Relaxed structures from a DFT study of the aqueous equilibrium [Fe(H2O)6]³⁺ + C6H15NO3 ⇌ [Fe(C6H15NO3)(H2O)5]³⁺ + H2O; ligand, in any protonation state: triethanolamine

They can include metastable forms and fragments. Learned potentials proposed many of the starting structures.

A dissolved species (6 C, 1 Fe, 25 H, 1 N and 8 O atoms, charge +3, sextet), relaxed in B3LYP-D4 in a continuum of water:
41
pbc="F F F"
Fe 0.985 0.61 -1.819
N -0.843 -1.028 1.139
C -0.739 -2.077 0.066
C -1.175 -1.56 -1.298
O -0.505 -0.382 -1.63
C -2.255 -0.584 1.447
C -2.634 0.699 0.722
O -1.7 1.751 0.964
C -0.075 -1.431 2.375
C 0.429 -0.221 3.13
O 1.348 0.485 2.29
H -1.347 -2.938 0.375
H 0.316 -2.372 0.027
H -0.946 -2.353 -2.033
H -2.263 -1.385 -1.337
H -2.319 -0.425 2.53
H -2.938 -1.401 1.178
H -2.662 0.568 -0.366
H -3.642 0.988 1.058
H -0.733 -2.047 3.001
H 0.774 -2.041 2.042
H -0.395 0.446 3.427
H 0.932 -0.577 4.044
O 2.764 1.747 -2.268
O 2.173 -0.1 -0.228
O 0.399 2.173 -0.609
O 1.935 -0.865 -2.998
O 0.273 1.572 -3.558
H -0.35 -0.2 0.777
H -1.677 1.981 1.907
H 1.457 1.394 2.607
H 3.413 1.767 -1.544
H 2.648 2.671 -2.546
H 1.908 0.144 0.696
H 2.29 -1.065 -0.228
H -0.365 2.017 0.018
H 1.092 2.639 -0.115
H 2.907 -0.862 -3.03
H 1.668 -1.783 -2.824
H -0.693 1.551 -3.67
H 0.543 2.493 -3.716

A dissolved species (6 C, 1 Fe, 23 H, 1 N and 7 O atoms, charge +3, sextet), relaxed in B3LYP-D4 in a continuum of water:
38
pbc="F F F"
Fe -0.861 1.538 0.931
N 0.542 -1.234 -1.138
C -0.825 -1.588 -1.654
C -1.827 -0.481 -1.371
O -1.828 -0.122 0.025
C 1.196 -0.082 -1.879
C 1.508 1.104 -0.973
O 0.356 1.646 -0.393
C 1.443 -2.431 -0.983
C 2.526 -2.138 0.044
O 1.962 -1.715 1.289
H -0.753 -1.781 -2.732
H -1.126 -2.51 -1.141
H -2.828 -0.826 -1.661
H -1.601 0.44 -1.921
H 2.127 -0.454 -2.325
H 0.524 0.217 -2.691
H 2.001 1.866 -1.599
H 2.216 0.811 -0.178
H 0.812 -3.261 -0.64
H 1.867 -2.679 -1.964
H 3.131 -3.047 0.179
H 3.193 -1.332 -0.288
O -0.296 3.195 2.118
O -2.336 1.252 2.443
O 0.389 0.385 2.148
O -2.227 2.853 0.044
H 0.375 -0.938 -0.168
H -2.287 -0.783 0.57
H 1.548 -2.474 1.731
H -0.364 4.06 1.679
H 0.604 3.15 2.484
H -2.653 0.351 2.626
H -2.141 1.649 3.308
H -0.022 -0.003 2.938
H 1.011 -0.299 1.788
H -3.164 2.742 0.279
H -2.191 2.92 -0.925

A dissolved species (6 C, 1 Fe, 25 H, 1 N and 8 O atoms, charge +3, sextet), relaxed in B3LYP-D4 in a continuum of water:
41
pbc="F F F"
Fe -1.536 -1.312 0.941
N 0.757 1.498 -0.786
C -0.58 1.825 -1.423
C -1.525 0.632 -1.377
O -1.679 0.188 -0.06
C 1.874 1.383 -1.786
C 1.737 0.141 -2.65
O 1.718 -1.054 -1.868
C 1.064 2.434 0.353
C 2.238 1.97 1.192
O 2.03 0.598 1.535
H -1.008 2.668 -0.87
H -0.405 2.139 -2.459
H -1.157 -0.19 -2.014
H -2.497 0.964 -1.784
H 2.816 1.336 -1.229
H 1.869 2.294 -2.398
H 2.581 0.126 -3.356
H 0.808 0.146 -3.234
H 0.154 2.469 0.964
H 1.256 3.431 -0.066
H 3.196 2.077 0.661
H 2.274 2.604 2.092
O -1.405 -3.217 1.955
O -3.009 -0.885 2.415
O -0.21 -0.563 2.332
O -3.139 -2.286 -0.048
O -0.138 -2.173 -0.312
H 0.666 0.572 -0.342
H 2.58 -1.185 -1.44
H 2.794 0.259 2.027
H -0.516 -3.556 2.156
H -1.898 -3.256 2.791
H -2.854 -0.084 2.943
H -3.92 -0.817 2.082
H 0.616 -0.086 2.028
H 0.06 -1.177 3.035
H -3.315 -1.98 -0.953
H -3.092 -3.256 -0.092
H 0.5 -1.675 -0.896
H 0.295 -3.003 -0.06

A dissolved species (6 C, 1 Fe, 25 H, 1 N and 8 O atoms, charge +3, sextet), relaxed in B3LYP-D4 in a continuum of water:
41
pbc="F F F"
Fe -1.514 -1.306 0.971
N 0.757 1.5 -0.788
C -0.575 1.792 -1.45
C -1.503 0.588 -1.378
O -1.663 0.184 -0.049
C 1.888 1.374 -1.769
C 1.765 0.127 -2.627
O 1.749 -1.067 -1.843
C 1.038 2.467 0.332
C 2.191 2.024 1.209
O 1.969 0.664 1.589
H -1.02 2.646 -0.926
H -0.393 2.079 -2.493
H -1.114 -0.247 -1.986
H -2.476 0.891 -1.804
H 2.822 1.331 -1.196
H 1.893 2.28 -2.389
H 2.613 0.115 -3.329
H 0.839 0.124 -3.218
H 0.114 2.518 0.922
H 1.238 3.453 -0.109
H 3.16 2.11 0.696
H 2.211 2.686 2.09
O -1.364 -3.193 2.011
O -3.081 -0.922 2.351
O -0.277 -0.477 2.396
O -2.999 -2.35 -0.118
O 0.017 -2.158 -0.134
H 0.67 0.585 -0.32
H 2.616 -1.198 -1.425
H 2.731 0.329 2.085
H -0.466 -3.506 2.211
H -1.856 -3.243 2.847
H -2.977 -0.112 2.878
H -3.972 -0.88 1.965
H 0.551 -0.001 2.095
H -0.015 -1.067 3.122
H -2.93 -3.319 -0.138
H -3.122 -2.064 -1.039
H 0.573 -1.682 -0.811
H -0.086 -3.075 -0.432

A dissolved species (6 C, 1 Fe, 25 H, 1 N and 8 O atoms, charge +3, sextet), relaxed in B3LYP-D4 in a continuum of water:
41
pbc="F F F"
Fe -0.916 -0.974 1.741
N 0.666 1.276 -1.138
C 0.46 2.311 -0.062
C -0.641 1.912 0.909
O -0.3 0.725 1.568
C 2.085 1.262 -1.639
C 3.002 0.499 -0.699
O 2.615 -0.87 -0.564
C -0.351 1.407 -2.24
C -0.443 0.159 -3.094
O -0.662 -0.961 -2.232
H 0.229 3.262 -0.559
H 1.405 2.414 0.481
H -1.612 1.803 0.394
H -0.741 2.733 1.64
H 2.41 2.305 -1.75
H 2.09 0.788 -2.627
H 2.99 0.921 0.315
H 4.029 0.572 -1.089
H -1.316 1.604 -1.758
H -0.073 2.277 -2.85
H 0.471 -0.005 -3.684
H -1.284 0.294 -3.792
O -2.071 -0.974 0.004
O -0.054 -1.396 3.636
O -2.651 -0.367 2.778
O 0.668 -1.937 0.887
O -1.799 -2.935 1.976
H -1.569 -0.944 -0.86
H -0.285 -0.772 4.345
H -2.041 -3.397 1.156
H -2.575 0.429 3.331
H 0.562 -2.848 0.573
H 2.725 -1.335 -1.41
H -0.693 -1.781 -2.748
H -3.114 -1.034 3.312
H 0.916 -1.456 3.636
H -2.716 -0.248 -0.029
H 0.501 0.353 -0.707
H -1.297 -3.575 2.507
H 1.383 -1.497 0.344

A dissolved species (6 C, 1 Fe, 25 H, 1 N and 8 O atoms, charge +3, sextet), relaxed in B3LYP-D4 in a continuum of water:
41
pbc="F F F"
Fe -2.04 -1.188 -0.142
N 1.228 1.195 -0.118
C 1.785 1.198 1.284
C 2.34 -0.138 1.731
O 1.283 -1.102 1.849
C 0.265 2.333 -0.339
C -1.133 1.973 0.123
O -1.619 0.825 -0.597
C 2.295 1.137 -1.183
C 1.794 0.492 -2.466
O 1.51 -0.901 -2.314
H 0.975 1.506 1.955
H 2.574 1.961 1.311
H 3.111 -0.517 1.042
H 2.808 0.024 2.714
H 0.645 3.211 0.2
H 0.254 2.56 -1.412
H -1.8 2.827 -0.055
H -1.17 1.711 1.186
H 2.629 2.167 -1.365
H 3.139 0.563 -0.782
H 0.865 0.961 -2.819
H 2.563 0.641 -3.239
O -1.406 -0.828 1.848
O -2.678 -3.045 0.611
O -3.928 -0.493 0.484
O -2.52 -1.522 -1.879
O -0.111 -1.894 -0.415
H -2.262 -3.34 1.439
H -1.886 -1.882 -2.52
H -3.993 0.457 0.68
H 0.499 -1.82 0.356
H -0.434 -0.763 2.02
H 1.587 -1.848 2.39
H 2.343 -1.389 -2.207
H -2.626 -3.794 -0.007
H -1.78 1.039 -1.532
H 0.673 0.337 -0.217
H 0.407 -1.571 -1.203
H -4.338 -0.956 1.234
H -1.846 -0.128 2.355

A dissolved species (6 C, 1 Fe, 25 H, 1 N and 8 O atoms, charge +3, sextet), relaxed in B3LYP-D4 in a continuum of water:
41
pbc="F F F"
Fe -0.848 -1.106 1.709
N 0.663 1.395 -1.045
C 0.474 2.346 0.108
C -0.594 1.843 1.066
O -0.227 0.585 1.558
C 2.073 1.415 -1.57
C 2.999 0.579 -0.703
O 2.601 -0.792 -0.661
C -0.375 1.604 -2.114
C -0.484 0.422 -3.054
O -0.688 -0.757 -2.272
H 0.216 3.329 -0.307
H 1.432 2.421 0.634
H -1.583 1.789 0.579
H -0.666 2.569 1.895
H 2.402 2.462 -1.609
H 2.06 1.014 -2.59
H 3.009 0.928 0.339
H 4.02 0.672 -1.104
H -1.33 1.764 -1.6
H -0.11 2.517 -2.664
H 0.419 0.302 -3.672
H -1.338 0.607 -3.725
O -2.673 -0.639 2.73
O 0.751 -2.022 0.802
O -0.056 -1.399 3.64
O -2.026 -1.004 -0.002
O -1.579 -3.121 1.968
H -2.546 -0.279 3.625
H 1.412 -1.507 0.257
H -2.522 -3.197 2.194
H 0.735 -0.88 3.864
H -2.643 -1.744 -0.123
H 2.678 -1.19 -1.543
H -0.715 -1.539 -2.845
H 0.136 -2.317 3.896
H 0.628 -2.884 0.373
H -3.234 0.003 2.264
H 0.507 0.444 -0.673
H -1.428 -3.751 1.245
H -1.549 -0.883 -0.873

A dissolved species (6 C, 1 Fe, 25 H, 1 N and 8 O atoms, charge +3, sextet), relaxed in B3LYP-D4 in a continuum of water:
41
pbc="F F F"
Fe -0.821 -1.03 1.746
N 0.685 1.4 -1.083
C 0.547 2.369 0.062
C -0.505 1.9 1.055
O -0.151 0.64 1.553
C 2.083 1.374 -1.638
C 3.003 0.518 -0.785
O 2.569 -0.842 -0.727
C -0.369 1.621 -2.133
C -0.544 0.415 -3.031
O -0.787 -0.725 -2.204
H 0.298 3.353 -0.358
H 1.52 2.431 0.562
H -1.508 1.862 0.595
H -0.54 2.637 1.876
H 2.442 2.411 -1.691
H 2.036 0.967 -2.655
H 3.042 0.871 0.254
H 4.018 0.581 -1.206
H -1.306 1.833 -1.603
H -0.082 2.506 -2.716
H 0.344 0.233 -3.655
H -1.399 0.614 -3.697
O -2.534 -0.443 2.89
O 0.693 -2.007 0.757
O 0.072 -1.351 3.627
O -2.081 -0.874 0.098
O -1.611 -3.023 2.035
H -3.384 -0.462 2.418
H 1.369 -1.513 0.211
H -2.553 -3.075 2.269
H 0.841 -0.794 3.837
H -2.731 -1.59 0.009
H 2.625 -1.249 -1.607
H -0.823 -1.53 -2.743
H 0.327 -2.264 3.843
H 0.499 -2.836 0.291
H -2.677 -0.935 3.716
H 0.509 0.458 -0.697
H -1.483 -3.663 1.315
H -1.63 -0.785 -0.791

A dissolved species with 12 outer waters (6 C, 1 Fe, 49 H, 1 N and 20 O atoms, charge +3, sextet), relaxed in B3LYP-D4 in a continuum of water:
77
pbc="F F F"
Fe -0.916 0.098 0.682
N 0.435 2.278 -2.353
C 0.147 3.389 -1.373
C -0.865 2.94 -0.329
O -0.349 1.855 0.401
C 1.857 2.276 -2.848
C 2.887 1.952 -1.777
O 2.724 0.658 -1.203
C -0.558 2.282 -3.488
C -0.712 0.933 -4.164
O -1.298 -0.023 -3.286
H -0.213 4.255 -1.944
H 1.086 3.659 -0.879
H -1.826 2.672 -0.798
H -1.048 3.798 0.342
H 2.053 3.274 -3.265
H 1.915 1.54 -3.659
H 2.851 2.669 -0.947
H 3.879 2.037 -2.248
H -1.524 2.591 -3.069
H -0.226 3.044 -4.205
H 0.249 0.552 -4.541
H -1.371 1.087 -5.034
O -2.288 0.222 -0.841
O 0.42 -0.286 2.289
O -2.321 0.653 2.096
O 0.603 -0.738 -0.446
O -1.657 -1.892 0.874
H -1.936 0.197 -1.776
H 0.165 0.286 3.062
H -1.462 -2.515 0.128
H -1.92 0.997 2.928
H 0.377 -1.211 -1.292
H 3.002 -0.064 -1.818
H -0.693 -0.795 -3.168
H -3.083 0.038 2.298
H 1.36 -0.042 2.056
H -3.077 -0.377 -0.785
H 0.293 1.396 -1.841
H -1.294 -2.339 1.675
H 1.325 -0.101 -0.691
O 2.643 -2.634 0.128
H 1.924 -1.967 0.154
H 3.281 -2.343 0.798
O 0.297 -2.113 -2.728
H 1.273 -2.186 -2.802
H -0.045 -2.892 -2.227
O -0.334 1.712 6.721
H 0.254 1.048 7.116
H -1.183 1.585 7.174
O -4.459 -0.901 2.304
H -4.331 -1.749 2.756
H -4.537 -1.129 1.349
O -0.895 -3.79 -0.952
H -1.528 -4.484 -1.188
H -0.272 -4.198 -0.289
O 0.845 -4.599 0.954
H 0.478 -4.122 1.73
H 1.597 -4.029 0.676
O 2.885 0.548 1.604
H 2.976 0.558 0.625
H 3.661 0.072 1.937
O 1.288 2.872 2.343
H 2.03 2.24 2.31
H 0.705 2.54 1.618
O -4.482 -1.323 -0.476
H -4.369 -2.251 -0.739
H -5.286 -1.027 -0.933
O -0.204 -2.907 2.95
H 0.195 -2.008 2.921
H -0.489 -3.05 3.865
O 3.064 -1.752 -2.465
H 3.109 -2.189 -1.582
H 3.819 -2.09 -2.971
O -0.538 1.536 3.986
H -0.456 1.592 4.968
H 0.089 2.189 3.599
